Computed values

4H-silicon carbide, Mg–Be complex (Mg_{Si}–Be_{Si}), most stable geometry for each charge state
functional: HSE06
remark: the spin is unsure; its two charges lie on unlike sites or axes; not checked against measurements
(1-/2-) double acceptor level above the valence band: 1.13 eV
rate of change with pressure of ET − EV for the (-1/-2) level: 1 meV/GPa
pressure coefficient of EC − ε(-1/-2): 2 meV/GPa

baddeleyite (zirconia), W incorporated on the Zr sublattice
functional: G₀W₀@r2SCAN + r2SCAN relaxation energies
remark: spin-orbit coupling matters here, and is left out; less sure for a partly filled d or f shell; a charge may not be stable; an unsure finite-size correction; the host's gap may be too narrow; not converged with the cell's size; not checked against measurements
(3-/4-) transition level above the valence band: 5.32 eV

low quartz (silica), As–Al complex (As_{Si}–Al_{Si}), total spin moment of 0 μB in the 0 charge state and 1 μB in the -1 charge state
functional: HSE06
remark: one charge is never the lowest (negative U)
(0/1-) acceptor level above the valence band: 5.63 eV
(0/1-) acceptor level below the conduction band: 2.20 eV

rutile tin dioxide, Ir incorporated on the Sn sublattice, total spin moment of 2 μB in the +1 charge state and 1 μB in the 0 charge state
functional: HISS
remark: this method missed its lab check
(1+/0) donor level above the valence band: 2.09 eV
(1+/0) donor level below the conduction band: 1.96 eV

magnesium oxide, Co incorporated on the Mg sublattice, total spin moment of 1 μB in the +2 charge state and 0 μB in the +1 charge state
functional: HSE06
remark: the spin is unsure
(2+/1+) double donor level above the valence band: 0.44 eV
(2+/1+) double donor level below the conduction band: 6.10 eV

Cr substituting for W next to O substituting for Se in free-standing single-layer 2H-WSe2
functional: dielectric-dependent range-separated hybrid r2SCAN
remark: a charge is only barely stable; such values missed their lab check
(1+/0) donor level above the valence band: 0.06 eV
(1+/0) donor level below the conduction band: 2.52 eV
ε(+1/0) − E_vac: -5.71 eV

α-Al2O3 (R-3c), interstitial Ta, net spin 1 μB at charge +4 and 0 μB at charge +3
functional: HSE06
remark: the same atoms are lower as another defect; an unsure charge correction
(4+/3+) transition level above the valence band: 3.65 eV
(4+/3+) transition level below the conduction band: 4.47 eV

InGaZnO4 (P2/m), N on O's site next to Si on Ga's site, with its cations ordered, on the O site with 2 Ga + 2 Zn neighbours at a mean 2.03 Å, net spin 0 μB at charge +2 and 1 μB at charge +1, in a metastable form at charge +2
functional: r²SCAN
remark: one charge would lose its carrier to a band; this method missed its lab check
(2+/1+) double donor level above the valence band: -1.01 eV
(2+/1+) double donor level below the conduction band: 2.80 eV

rhombohedral YOF (R-3m), Rh on Y's site
functional: r2SCAN with HSE06 band edges
remark: less sure for a partly filled d or f shell; an unsure finite-size correction; the carriers may be the host's own; a charge may not be stable; the host's gap may be too narrow
(3-/4-) transition level above the valence band: 5.96 eV
(3-/4-) transition level below the conduction band: 0.68 eV

anatase TiO2 (I41/amd), Ni on Ti's site, net spin 2 μB at charge +2 and 1 μB at charge +1
functional: DD-r2SCAN
remark: the same atoms are lower as another defect; the host itself traps this carrier about as well
(2+/1+) double donor level above the valence band: 0.81 eV
(2+/1+) double donor level below the conduction band: 3.16 eV

wurtzite BeO (P63mc), interstitial Pt
functional: G₀W₀@r2SCAN + r2SCAN relaxation energies
remark: a lower state may be missing; spin-orbit coupling matters here, and is left out; less sure for a partly filled d or f shell; an unsure finite-size correction; the host's gap may be too narrow; not converged with the cell's size; not checked against measurements
(4+/3+) transition level above the valence band: 2.48 eV
(3+/2+) triple donor level above the valence band: 2.85 eV
(2+/1+) double donor level above the valence band: 3.37 eV
(2-/4-) transition level above the valence band: 9.74 eV

zinc-blende CdTe (F-43m), Os on Cd's site, net spin 1 μB at charge +1 and 2 μB at charge 0
functional: HSE06
remark: the spin is unsure
(1+/0) donor level above the valence band: 0.89 eV
(1+/0) donor level below the conduction band: 0.63 eV

Ru_W + H adatom pair in a suspended 2H-WS2 monolayer
functional: HSE06
remark: such values missed their lab check
(1+/0) donor level above the valence band: 0.98 eV
(1+/0) donor level below the conduction band: 1.38 eV
ε(+1/0) − E_vac: -5.13 eV
(0/1-) acceptor level above the valence band: 1.87 eV
(0/1-) acceptor level below the conduction band: 0.49 eV
ε(0/-1) − E_vac: -4.25 eV

interstitial Ir atom in normal-density a-SiO2 generated by bond switching, mean over the most stable site of each cell
functional: r²SCAN
remark: not checked against measurements; the glass is a bond-switching model; inside a band
(3+/2+) triple donor level above the valence band: -1.07 eV

a vacancy of Sn beside an adatom of H in free-standing monolayer 1T-SnS2
functional: rev-vdW-DF2
remark: the same atoms are lower as another defect; such values missed their lab check
(2+/1+) double donor level above the valence band: -0.78 eV
(2+/1+) double donor level below the conduction band: 2.26 eV
ε(+2/+1) − E_vac: -7.72 eV

ZrSiO4 (I41/amd), vacancy of Si, net spin 1 μB at charge -1 and 0 μB at charge -2, in a metastable form at charge -1
functional: r²SCAN
remark: one charge is never the lowest (negative U); this method missed its lab check
(1-/2-) double acceptor level above the valence band: 2.07 eV
(1-/2-) double acceptor level below the conduction band: 3.17 eV

monoclinic hafnium oxide, vacancy–Ca complex (V_{O}–Ca_{Hf}), 3-coordinate O site, mean O–Hf bond length 2.08 Å, spin-only moments 0 μB (charge 0) and 1 μB (charge -1), charge -1 in a higher-lying local minimum
functional: HSE06
(0/1-) acceptor level above the valence band: 4.37 eV
(0/1-) acceptor level below the conduction band: 1.35 eV

cristobalite-like germanium diselenide (I-42d), interstitial Ta
functional: HSE06
remark: a lower state may be missing; spin-orbit coupling matters here, and is left out; less sure for a partly filled d or f shell; the host's gap may be too narrow; this method missed its lab check
(0/2-) transition level above the valence band: 1.70 eV
(0/2-) transition level below the conduction band: 0.74 eV

Ta substituting for Hf next to a S vacancy in free-standing monolayer 1T-HfS2
functional: r2SCAN+rVV10+SOC
remark: such values missed their lab check
(2+/1+) double donor level above the valence band: 0.80 eV
(2+/1+) double donor level below the conduction band: 0.76 eV
ε(+2/+1) − E_vac: -5.84 eV
(1+/0) donor level above the valence band: 1.25 eV
(1+/0) donor level below the conduction band: 0.31 eV
ε(+1/0) − E_vac: -5.39 eV

silicon, Pt–As complex (Pt_{Si}–As_{Si}), total spin moment of 0 μB in the +1 charge state and 1 μB in the 0 charge state
functional: HISS
remark: this method missed its lab check
(1+/0) donor level above the valence band: 0.72 eV
(1+/0) donor level below the conduction band: 0.70 eV

AlGaSb2 (P-4m2), Re incorporated on the Al sublattice, ordered phase of the alloy
functional: DD-RSH-CAM
remark: spin-orbit coupling matters here, and is left out; less sure for a partly filled d or f shell
(1+/0) donor level above the valence band: 0.14 eV
(1+/0) donor level below the conduction band: 1.02 eV

β-silicon nitride (P63/m), H–H complex (H_{i}–H_{i}), total spin moment of 0 μB in the +2 charge state and 1 μB in the +1 charge state
functional: r²SCAN
remark: one charge is never the lowest (negative U); the pair isn't bound at some charges; this method missed its lab check
(2+/1+) double donor level above the valence band: 3.12 eV
(2+/1+) double donor level below the conduction band: 1.87 eV

HfSiO4 (I41/amd), F on O's site, net spin 0 μB at charge +1 and 1 μB at charge 0
functional: HSE06
remark: one charge is never the lowest (negative U)
(1+/0) donor level above the valence band: 6.23 eV
(1+/0) donor level below the conduction band: 1.01 eV

HZO (Pc), H–La complex (H_{i}–La_{Zr}), chemically ordered alloy, most stable configuration at every charge state
functional: HSE06
remark: not checked against measurements
(0/2-) transition level above the valence band: 3.86 eV
rate of change with pressure of ET − EV for the (0/-2) level: 3 meV/GPa
pressure coefficient of EC − ε(0/-2): 8 meV/GPa

rutile GeO2 (P42/mnm), Ir on Ge's site, in its lowest form at each charge
functional: HSE06
remark: not checked against measurements
(1+/0) donor level above the valence band: 1.45 eV
rate of change with pressure of ET − EV for the (+1/0) level: 1 meV/GPa
pressure coefficient of EC − ε(+1/0): 52 meV/GPa

rutile magnesium fluoride (P42/mnm), interstitial Au
functional: G₀W₀@r2SCAN + r2SCAN relaxation energies
remark: a lower state may be missing; spin-orbit coupling matters here, and is left out; less sure for a partly filled d or f shell; an unsure finite-size correction; the host's gap may be too narrow; the guest may have taken a host atom's site; not converged with the cell's size; not checked against measurements
(2+/1+) double donor level above the valence band: 4.60 eV

stibnite (antimony trisulfide), interstitial Mo
functional: DD-RSH-CAM
remark: a lower state may be missing; less sure for a partly filled d or f shell; a charge may not be stable; an unsure finite-size correction; this method missed its lab check
(6+/5+) transition level above the valence band: 0.24 eV
(6+/5+) transition level below the conduction band: 1.58 eV

zinc selenide, selenium divacancy (V_{Se}–V_{Se}), most stable geometry for each charge state
functional: r²SCAN
remark: the pair may not be bound; not checked against measurements
(4+/2+) transition level above the valence band: 0.11 eV
rate of change with pressure of ET − EV for the (+4/+2) level: -155 meV/GPa
pressure coefficient of EC − ε(+4/+2): 221 meV/GPa

InAl3As4 (P-43m), Zn on Al's site, an ordered alloy
functional: HSE06
remark: may be too deep; not checked against measurements
(0/1-) acceptor level above the valence band: 0.28 eV
(0/1-) acceptor level below the conduction band: 1.87 eV

bixbyite In2O3 (Ia-3), Sn on In's site next to a vacancy of In, on the In site with 6 O neighbours at a mean 2.18 Å and the In site with 6 O neighbours at a mean 2.19 Å, net spin 2 μB at charge +2 and 1 μB at charge +1
functional: r²SCAN
remark: one charge would lose its carrier to a band; this method missed its lab check
(2+/1+) double donor level above the valence band: -0.05 eV
(2+/1+) double donor level below the conduction band: 1.72 eV

Si2CN4 (Aea2), S on N's site, on the 8b site with 1 C neighbours at a mean 1.21 Å
functional: DD-RSH-CAM
remark: the carriers may be the host's own; a charge may not be stable; this method missed its lab check
(1-/2-) double acceptor level above the valence band: 6.01 eV
(1-/2-) double acceptor level below the conduction band: 1.45 eV

alpha-germanium selenide (Pnma), Bi incorporated on the Se sublattice
functional: r2SCAN+rVV10 with HSE06 band edges
remark: spin-orbit coupling matters here, and is left out; this method missed its lab check
(1+/1-) transition level above the valence band: 0.28 eV
(1+/1-) transition level below the conduction band: 1.08 eV